Crystal  Symmetry  Case  Theory  Remark  Defect formation energy [eV]
trigonal Y2H2BrI3  P3m1  neutral Li_i defect, 32-atom host supercell, chemical potentials taken from the elemental phases  TPSS  doubtful: it includes the strain energy of another functional's geometry  0.49
trigonal ordered Mg0.125Zn0.875S0.5Se0.5  P3m1  neutral Li_i defect, 48-atom host supercell, chemical potentials taken from the elemental phases  MACE-MPA-0 (machine-learned potential)  -  -0.41
cubic CaLaCo4  F-43m  neutral V_La defect, 24-atom host supercell, chemical potentials taken from the elemental phases  HSE06 hybrid DFT  doubtful: it includes the strain energy of another functional's geometry  -2.37
hexagonal Sr2Zn2Sb2O  P6_3/mmc  neutral V_Sr defect (3-fold site), 42-atom host supercell, chemical potentials taken from the elemental phases  r2SCAN+D3(BJ)-ATM  -  5.22
hexagonal AgCu6In  P-6m2  neutral V_Cu defect (site 1 of 2), 24-atom host supercell, chemical potentials taken from the elemental phases  HSE06 hybrid DFT  doubtful: it includes the strain energy of another functional's geometry  0.72
rhombohedral Mg4Pd3  R-3  neutral V_Mg defect (next to 7 Mg and 7 Pd), Mg-rich environment, 28 atoms per supercell  SOGGA  doubtful: a label or description may not fit the structure that was computed  0.24
rhombohedral Ca3LaNi8  R3m  neutral V_Ca defect (next to 3 Ca, 1 La and 12 Ni), 36-atom host supercell, chemical potentials taken from the elemental phases  r2SCAN meta-GGA  -  0.66
monoclinic ordered In0.25Al0.75As0.25Sb0.75  Pm  neutral As_Sb defect (next to 4 Al), 32-atom host supercell, chemical potentials taken from the elemental phases  DFT-LDA  doubtful: it includes the strain energy of another functional's geometry  -0.14
In5GaP3As3  Cm  neutral In vacancy (site 4 of 5), 36-atom cell, from the pure elements  PET-OMAD-S (machine-learned potential)  -  3.78
MgAg14Al  Amm2  neutral H interstitial, 32-atom cell, from the pure elements  DFT (PBEsol)  -  0.43
monoclinic ordered Sn0.25Ge0.75O2  C2/m  neutral V_O defect (site 2 of 3), 36-atom host supercell, chemical potentials taken from the elemental phases  HSE06 hybrid DFT  -  4.05
ZrF4 (zirconium tetrafluoride)  -  neutral V_Zr defect in a sheet, Zr-rich environment, 40 atoms per supercell  optB88-vdW  doubtful: it includes the strain energy of another functional's geometry  21.80
monoclinic Pb7S3Se3Te  Cm  neutral Te_Pb defect (site 3 of 7), 42-atom host supercell, chemical potentials taken from the elemental phases  MACE-MPA-0 (machine-learned potential)  -  1.89
tetragonal MnRh3Zn4  P4/mmm  neutral V_Mn defect, 32-atom host supercell, chemical potentials taken from the elemental phases  DFT (PBEsol)  -  0.33
TaVMoC2  R3m  neutral Mo vacancy, 35-atom cell, from the pure elements  HSE06 hybrid DFT  doubtful: it includes the strain energy of another functional's geometry  2.98
monoclinic La2Ir2Cu  C2/m  neutral Cu_Ir defect, 30-atom host supercell, chemical potentials taken from the elemental phases  r2SCAN meta-GGA  -  1.08
monoclinic Sr2LaCu9  C2/m  neutral V_Cu defect (site 3 of 3), 36-atom host supercell, chemical potentials taken from the elemental phases  r2SCAN meta-GGA  -  0.87
monoclinic Hf3GeO8  P2/m  neutral Ge_Hf defect (site 2 of 2), 24-atom host supercell, chemical potentials taken from the elemental phases  MS-PBEl  doubtful: it includes the strain energy of another functional's geometry  6.30
rhombohedral Ti3Cr2C2N3  R-3m  neutral V_N defect (next to 6 Ti), 40-atom host supercell, chemical potentials taken from the elemental phases  MACE-MPA-0 (machine-learned potential)  -  2.79
monoclinic LaAlTa2O8  Cm  neutral Al_i defect, 24-atom host supercell, chemical potentials taken from the elemental phases  SevenNet-l3i5 (machine-learned potential)  -  1.53
SiGe  P21/m  neutral Ge vacancy (site 1 of 3), 48-atom cell, Ge-rich  DFT-LDA  doubtful: it includes the strain energy of another functional's geometry  3.75
In2Ga3P3S3  Pm  neutral Ga vacancy (next to 3 P and 1 S), 33-atom cell, from the pure elements  BEEF-vdW  doubtful: it includes the strain energy of another functional's geometry  3.87
hexagonal ordered Cu3In0.5Ga0.5  P-6m2  neutral In_Cu defect (site 2 of 2), 24-atom host supercell, chemical potentials taken from the elemental phases  r2SCAN meta-GGA  -  0.83
orthorhombic ScZrCu10  Pmmm  neutral B_i defect, 24-atom host supercell, chemical potentials taken from the elemental phases  r2SCAN meta-GGA  -  0.53
trigonal Y3GeTe2  P-3m1  neutral H_i defect, 24-atom host supercell, chemical potentials taken from the elemental phases  HSE06 hybrid DFT  doubtful: it includes the strain energy of another functional's geometry  0.03
tetragonal RbKCaH4  I4mm  neutral V_Ca defect, 35-atom host supercell, chemical potentials taken from the elemental phases  SCAN  doubtful: it includes the strain energy of another functional's geometry  7.25
YZrAs  I4/mmm  neutral Y interstitial, 30-atom cell, from the pure elements  r2SCAN meta-GGA  -  5.12
tetragonal Ba2CuZnO4  P4/mmm  neutral H_i defect, 32-atom host supercell, chemical potentials taken from the elemental phases  SevenNet-l3i5 (machine-learned potential)  -  0.71
triclinic ordered In0.875Ga0.125Se0.75S0.25  P1  neutral V_In defect (site 5 of 7), 32-atom host supercell, chemical potentials taken from the elemental phases  HSE06+D3(BJ)  doubtful: it includes the strain energy of another functional's geometry  2.95
trigonal Sr3P2 (strontium phosphide)  P-3m1  neutral Xe_i defect, P-rich environment, 30 atoms per supercell  WC  doubtful: it includes the strain energy of another functional's geometry  2.24
tetragonal NiAl5  I4/mcm  neutral Al_Ni defect, Ni-rich environment, 48 atoms per supercell  TM  doubtful  2.99
trigonal Ge2Si  P-3m1  neutral Li_i defect, Ge-rich environment, 24 atoms per supercell  DFT (PBEsol)  -  0.12